DFT results

| Compound | Space group | System | lab value | Functional | Calculated band-gap energy [eV] |
|---|---|---|---|---|---|
| HfFe4Ge6(001) surface | No. 121 | 13.0 Å thick | - | HISS | 0.62 |
| B1 InN | - | - | InN (wurtzite, P63mc): band gap 0.7 eV (298 K, approximate) | HSE12 | 1.38 |
| BeCd3Te4 | No. 215 | - | - | DD-r²SCANH | 2.24 |
| Zr2N2O(100) surface | No. 139 | 8.0 Å thick | - | HISS | 3.98 |
| La4PbGeI4 | No. 12 | - | - | HSE06+D3 | 0.42 |
| CsKZn2P2 | No. 12 | - | - | r2SCAN | 0.87 |
| LiMgLa2Rh2Si4 | No. 21 | - | - | HSE06 | 0.00 |
| Sr2Cu3Al6(10-10) surface | No. 189 | 20.1 Å thick | - | HSE06 | 0.00 |
| HfSnSSe3 | Pm | sheet, 2 layers | - | HSE06+D3(BJ) | 0.47 |
| LiSr4B3N6 | Im-3m | - | - | HSE12s | 3.27 |
| Sr3InO | P63/mmc | - | - | r2SCAN | 0.00 |
| Sr2CaZn9(100) surface | No. 12 | 4.5 Å thick | - | HSE06 | 0.00 |
| BaCaZn | - | (110)-oriented film, slab thickness of about 11 Å | - | HISS | 0.00 |
| CaAuBi | No. 216 | - | - | HSE06 | 0.00 |
| Fe2Co3Pd3 | No. 2 | - | - | HISS | 0.00 |
| BeP2(001) surface | No. 15 | 11.2 Å thick | - | HISS | 1.62 |